Simulation summary

1. Na2TlPO4 (space group I-42m), (1 0 0) facet, film thickness 5.6 Å: r²SCAN EA 2.03 eV
2. EuCoGe3 (space group I4mm), Sb replacing Ge (6-fold site), 1 of 15 replaced: HSE N(E) within ~0.4 eV of E_F 0.303 states/eV per atom, spin polarisation near the Fermi level 11.77 %, net spin magnetic moment per cell 34.35 Bohr magnetons, largest local magnetic moment (spin contribution) 6.894 Bohr magnetons